Computed values

| formula | symmetry | functional | remark | result |
|---|---|---|---|---|
| KCN | R3m | r2SCAN meta-GGA | - | d_NN(C–N) 1.17 Å; d_NN(K–N) 2.86 Å |
| AgRb4I2Br | P2/m | r2SCAN+rVV10 shifted to the HSE06 gap | - | refractive index in the long-wavelength limit 1.84; high-frequency relative permittivity 3.39; real part of the complex refractive index at 589 nm 2.01; long-wavelength refractive-index anisotropy 0.034; birefringence Δn at 589 nm 0.152; energy at which direct absorption first reaches 1 per micrometre 2.54 eV |
| AlZnIrRh | F-43m | r2SCAN meta-GGA | metallic, and in good metals electrons carry most of the heat | Wiedemann–Franz electronic thermal conductivity at room temperature 260 W/mK; bulk/shear modulus ratio 1.97; speed of longitudinal sound waves 5.61 km s⁻¹; shear wave velocity 3.09 km s⁻¹; average acoustic velocity 3.44 km s⁻¹; Debye temp. 432 K; minimal lattice thermal conductivity (k_min) 1.2 W/mK |
| Sn11Ba3 | Immm | r2SCAN meta-GGA | - | Ba 5d contribution to N(E_F) in states per eV per Ba atom 0.44; Sn 5s contribution to N(E_F) in states per eV per Sn atom 0.084; Sn 5p contribution to N(E_F) in states per eV per Sn atom 0.39 |
| Au2In | Cmc21 | r2SCAN meta-GGA | - | mean Bader charge on gold atoms -0.43 e; mean Bader charge on indium atoms 0.87 e |
| Tl6SI4 | P4/mnc | r2SCAN+SOC | - | magnitude of the valence-band spin splitting 0.00 meV; valence-band spin-splitting coefficient α 0.00 eV Å; spin-orbit-induced spin splitting in the conduction band 0.00 meV; k-linear conduction-band spin-splitting coefficient 0.00 eV Å |
| Cu3Pd2Eu | P6/mmm | r2SCAN meta-GGA | - | DOS(E_F) 0.79 per eV per atom |
| LiMn3Al2O12H6 | C2/m | r2SCAN+U+rVV10 shifted to the HSE06 gap | - | theoretical optical absorption onset relative to E_g 0.12 eV; energy at which direct absorption first reaches 10 per micrometre 4.42 eV; direct contribution to the absorption coefficient at 589 nm 0.00 per μm; limiting efficiency of a 0.5-micrometre-thick solar cell based on the direct absorption spectrum 3.9 % |